Computed values

## Hf1 N2 Th1 (R-3m, #166)
r²SCAN results
energy of formation: -1.80 eV/atom

## La2 O5 Ti1 (Cmcm, #63)
HSE06 results
calculated least direct gap: 4.85 eV
calculated band gap with spin-orbit coupling: 4.78 eV
density: 5.32 g/cm³
energy above competing phases: 26 meV/atom
lab value: La2 O5 Ti1 (Pnma): density 5500 kg/m³, or 5.5 g/cm³

## MgMnTe2 (P-4m2), temperature: 300
Boltzmann equation in the hybrid HSE06 results
remark: without scattering by spins
mean lattice thermal conductivity at 300 K by the Boltzmann equation in HSE06: 12.13 W/(m K)
lattice thermal conductivity in its worst direction at 300 K by the Boltzmann equation in HSE06: 11.80 W/(m K)
ratio of the best direction's lattice thermal conductivity to the worst's at 300 K by the Boltzmann equation in HSE06: 1.08

## Ga3 Nb2 (Fdd2, #43)
r²SCAN results
net moment: 0.00 μB/atom

## magnesium bismuthate (Bi2MgO6) (P42/mnm, #136)
Boltzmann equation in r2SCAN results
share of the lattice thermal conductivity that is tunnelling between modes at 300 K by the Boltzmann equation in r2SCAN: 1.82 %
ratio of the best direction's lattice thermal conductivity to the worst's at 300 K by the Boltzmann equation in r2SCAN: 1.05
lattice thermal conductivity in its worst direction at 300 K by the Boltzmann equation in r2SCAN: 13.27 W/(m K)
mean width of the phonons, as a share of their frequency, at 300 K by the Boltzmann equation in r2SCAN: 1.22 %
mean lattice thermal conductivity at 300 K by the Boltzmann equation in r2SCAN: 13.48 W/(m K)
mean lattice thermal conductivity in r2SCAN at 300 K in grains of 50 nm: 5.8 W/(m K)

## Ga1 In1 O5 Sn1 (P2/m, #10)
HSE06 results
calculated least direct gap: 3.29 eV
density: 6.22 g/cm³
energy above competing phases: 9 meV/atom

## Cd1 Sr4 Tl3 (I4/mmm, #139), (100)-oriented surface
GGA-PBEsol results
surface energy: 0.58 J/m2

## Hf1 Mo1 Si1 (Pnma, #62)
r²SCAN results
volume: 16.4 Å³/atom

## Ba2 Cr1 Nb1 O6 (P63/mmc, #194)
r²SCAN results
free path beyond which half of the heat is carried at 300 K by the Boltzmann equation in r2SCAN: 80.1 nm
share of the heat-carrying phonons' scattering that is by four-phonon collisions at 300 K by the Boltzmann equation in r2SCAN: 4.7 %

## Y3VO6 (R-3)
r2SCAN+U with the gap of HSE06, with independent particles results
film's extinction coefficient k at 365 nm: 0.03
film's refractive index n at 365 nm: 2.01

## Cu1 Nb1 Te2 (P21/m, #11)
r2SCAN+rVV10 results
energy of formation: -0.41 eV/atom

## Ag1 Ga2 Li2 (R-3m, #166)
r²SCAN results
density: 5.64 g/cm³
energy above competing phases: 78 meV/atom
cohesive energy: 2.57 eV/atom
states at Fermi level: 0.20 per eV per atom